Simulation summary

clean (0001) surface of ruthenium, reaction Ru(chd)(CO)3 → Ru(chd)(CO)2* + CO* (Ru(chd)(CO)3 = tricarbonyl(1,3-cyclohexadiene)ruthenium) at a full inhibitor layer of butanal (bound by butanal → C4H7O* + ½ H2; 3.8 per nm²), less one molecule per cell,, 1.57 nm² surface unit cell, gas-phase pressure of 10 Pa
functional: transition-state theory on r²SCAN+rVV10
remark: not checked against measurements; from a constrained structure, not a true saddle; the inhibitors move aside, over an unknown barrier; the rate leaves out the wait in a deeper state, so may be far too fast; the top may be a constrained point on the way into the layer; with estimated vibrations
log10 of the frequency factor for reaction of the adsorbed molecule in s⁻¹ at 250 °C: 13.5
log10 of the surface reaction rate constant relative to the adsorbed state, k in s⁻¹, T = 250 °C: 8.1

clean (110) surface of tungsten, reaction [C2H3O2]* + MoOF4 → F* + [C2H3O2]MoOF3* at a full inhibitor layer of acetic acid (bound by AcOH → C2H3O2* + ½ H2; 7.4 per nm²), 1.48 nm² surface unit cell, gas-phase pressure of 10 Pa
functional: transition-state theory on r²SCAN+rVV10
remark: not checked against measurements; a higher saddle may lie on the way; each molecule is taken to wait as the bound ion; from a constrained structure, not a true saddle; the adsorbed precursor is ionized, so this holds only at about one per cell; with estimated vibrations
log10 of the frequency factor for reaction of the adsorbed molecule in s⁻¹ at 400 °C: 10.7
log10 of the surface reaction rate constant relative to the adsorbed state, k in s⁻¹, T = 400 °C: -8.5

disordered RuO2 layer on Ru(0001), with 3.8 OH per nm² (a model of ruthenium's native oxide), reaction O-[C3H9Si]* + Ru(EtCp)2 → O-Ru(EtCp)* + [C3H9Si]EtCp (Ru(EtCp)2 = bis(ethylcyclopentadienyl)ruthenium) at a full inhibitor layer of (dimethylamino)trimethylsilane (bound by SiMe3(NMe2) + H* → SiC3H9* + C2H7N; 2.5 per nm²), less one molecule per cell,, 1.57 nm² cell, gas at 10 Pa
functional: transition-state theory on r²SCAN+rVV10
remark: not checked against measurements; a structure isn't fully relaxed; from a constrained structure, not a true saddle; one patch of a glass that a learned potential made; other bonds change too; with estimated vibrations
log10 of the frequency factor for reaction of the adsorbed molecule in s⁻¹ at 250 °C: 12.6
log10 of the surface reaction rate constant relative to the adsorbed state, k in s⁻¹, T = 250 °C: -23.0

clean (110) surface of molybdenum, reaction toluidine → C7H8N* + H* (by N-H scission; toluidine = p-toluidine), 1.12 nm² surface unit cell, gas-phase pressure of 10 Pa
functional: transition-state theory on r²SCAN+rVV10
remark: this method missed its lab check on sticking probabilities; with estimated vibrations
log10 of the frequency factor for reaction of the adsorbed molecule in s⁻¹ at 250 °C: 12.6
log10 of the surface reaction rate constant relative to the adsorbed state, k in s⁻¹, T = 250 °C: 5.2